Simulation summary

Compound  System  Method  Change in outward dipole moment per cell from the pre-reaction to the post-reaction surface (any gaseous product removed) [e Å]
low-cristobalite SiO2(101) carrying 4.9 single (Q³) SiOH groups per 100 Å²  reaction O-Ge(OMe)3* + H2O → O-Ge(OH)(OMe)2* + MeOH (co-reactant's ligand exchange; following O-H* + Ge(OMe)4 → O-Ge(OMe)3* + MeOH; the grafted Ge is bonded to one O of the surface), 1.63 nm² cell  r2SCAN+rVV10  -0.04